Compound & Symmetry & System & Functional & Remark & ΔE_sub [eV] \\
\hline
gamma-GaSe & R3m & Mg substituting for Ga (site 1 of 2), 1 in 14 & LDA & doubtful: it includes the strain energy of another functional's geometry & 0.03 \\
Y2Ir3PtSi4 & C222 & As-on-Si substitution (As_Si) (site 3 of 3), 1 in every 12 substituted & r²SCAN & - & 0.80 \\
ordered Mg0.25Cd0.75Te & P-43m & S-on-Te substitution (S_Te), 1 in every 16 substituted & r2SCAN+D3(BJ) & - & -0.63 \\
Ba2IrO4 & I4/mmm & Fe-on-Ir substitution (Fe_Ir), 1 in every 5 substituted & PBEsol & doubtful & -2.30 \\
Rh2O3(II)-type aluminium oxide & - & As-on-Al substitution (As_Al), 1 in every 16 substituted & r²SCAN & - & 7.20 \\
1T-titanium(IV) sulfide & - & Bi-on-S substitution (Bi_S), 1 in every 18 substituted & r2SCAN+D3(BJ) & - & 2.44 \\
Mg3Ru3Ga2B & P31m & Si-on-Ga substitution (Si_Ga), 1 in every 6 substituted & r²SCAN & - & -0.33 \\
cobalt arsenic sulfide & Pmn2_1 & Se-on-S substitution (Se_S), 1 in every 8 substituted & LDA & doubtful: it includes the strain energy of another functional's geometry & 0.73 \\
CdB2GeO6 & R-3 & In-on-B substitution (In_B), 1 in every 8 substituted & revTPSS & doubtful: it includes the strain energy of another functional's geometry & 4.56 \\
Rb2CaZnF6 & Fm-3m & S-on-F substitution (S_F), 1 in every 24 substituted & HSE06 & doubtful: it includes the strain energy of another functional's geometry & 6.02 \\
Pd3InAs & P1 & Hg-on-In substitution (Hg_In) (site 1 of 2), 1 in every 6 substituted & SOGGA & doubtful: it includes the strain energy of another functional's geometry & 0.87 \\
AuTlSb & Pna2_1 & Ag-on-Tl substitution (Ag_Tl) (site 2 of 2), 1 in every 8 substituted & PBEsol & - & 0.68 \\
1T-hafnium(IV) telluride & P-3m1 & Zr-on-Hf substitution (Zr_Hf), 1 in every 9 substituted & SevenNet-l3i5 (machine-learned potential) & doubtful: it includes the strain energy of another functional's geometry & -0.18 \\
TiRhPtAu & I-4m2 & Li-on-Au substitution (Li_Au), 1 in every 8 substituted & HSE06 & - & -0.54 \\
ordered Cd0.25Hg0.75S0.25Te0.75 & Amm2 & Sb-on-S substitution (Sb_S), 1 in every 4 substituted & r²SCAN & - & 1.11 \\
In3Ga3S2Te4 & Cm & P-on-S substitution (P_S) (site 1 of 2), 1 in every 6 substituted & rVV10 & doubtful & 1.56 \\
In5Al2As7 & I-4m2 & Ti-on-In substitution (Ti_In) (site 3 of 3), 1 in every 10 substituted & PBEsol & - & 0.39 \\
TaRh & P4/nmm & Hf-on-Ta substitution (Hf_Ta), 1 in every 16 substituted & BEEF-vdW & doubtful: it includes the strain energy of another functional's geometry & -0.29 \\
Ca3Al2P4 & C2/c & Ga-on-Al substitution (Ga_Al), 1 in every 8 substituted & HSE06 & - & 0.65 \\
Hf4Co7Ge6 & Im-3m & W-on-Co substitution (W_Co) (6-fold site), 1 in every 14 substituted & PBEsol & - & 0.91 \\
stannite copper cadmium tin selenide & I-42m & Rh-on-Sn substitution (Rh_Sn), 1 in every 4 substituted & r2SCAN+SOC & doubtful: it includes the strain energy of another functional's geometry & 1.43 \\
ZrNi8Zn3 & P3m1 & Cd-on-Zn substitution (Cd_Zn) (next to 12 Ni, 1 Zn and 3 Zr), 1 in every 9 substituted & N12 & doubtful: it includes the strain energy of another functional's geometry & 0.31 \\
Pd2InF8 & C2/m & Cl-on-F substitution (Cl_F) (site 3 of 3), 1 in every 24 substituted & BEEF-vdW & doubtful: it includes the strain energy of another functional's geometry & 1.61 \\
Y7Ga3N2 & P2/m & In-on-Ga substitution (In_Ga) (12-fold site), 1 in every 6 substituted & HSE06 & - & -0.15 \\